Calculated properties

orthorhombic NbWPtCu [Pmm2] / HSE06 hybrid DFT / theoretical band gap Eg: 0.00 eV
monoclinic Sr2CoN2O8 [C2/m] / HSE06 hybrid DFT / theoretical band gap Eg: 3.71 eV
monoclinic MgCdSe2 [C2/m], at the lattice parameters of MgPbSe2 / HSE06 hybrid DFT / theoretical band gap Eg: 0.92 eV
triclinic C20H19NO4 [P-1], (010) biaxial strain, ε∥ = -3.6%, ε⊥ = 0 / HSE06+D3(BJ) / theoretical band gap Eg: 2.64 eV
monoclinic C2H3CuClN [P2_1/m] / r2SCAN+D3(BJ) / theoretical band gap Eg: 2.90 eV
monoclinic Cd5Hg2STe6 [Cm], (001) plane strained biaxially by -2.4% / GW (G₀W₀@r2SCAN) / theoretical band gap Eg: 0.94 eV
Cs2MnF6 [P-3m1], +2% biaxial strain in the (0001) plane / B1WC / theoretical band gap Eg: 4.99 eV
WSn2 [Fddd] / DFT-LDA / theoretical band gap Eg: 0.00 eV
Ag [Im-3m], +2.4% uniaxial strain along [001] / r2SCAN meta-GGA / theoretical band gap Eg: 0.00 eV; vs lab value: unstrained Ag (Fm-3m): band gap = 0 eV (a metal, no gap)
tetragonal lanthanum nickel borocarbide [I4/mmm], at the lattice parameters of UNi2B2C / PBEsol+SOC / theoretical band gap Eg: 0.00 eV
monoclinic Tl5Br4I [C2/m] / HSE06 hybrid DFT / theoretical band gap Eg: 2.84 eV
C9H5N [P-1], at 4 GPa / HSE06+D3(BJ) / theoretical band gap Eg: 3.66 eV
rhombohedral ScLuO3 [R-3c], at the lattice parameters of YLuO3 / HSE06 hybrid DFT / theoretical band gap Eg: 4.30 eV
Pb5Sn2Se2Te5 [R3m], at 3 GPa / r2SCAN meta-GGA / theoretical band gap Eg: 0.45 eV
orthorhombic Mn2CuAl5 [Amm2] / PBEsol+DMFT / theoretical band gap Eg: 0.00 eV
8H-zinc sulfide, initial space group P63mc / r2SCAN meta-GGA / theoretical band gap Eg: 2.74 eV; vs lab value: band gap = 3.83 eV (8H)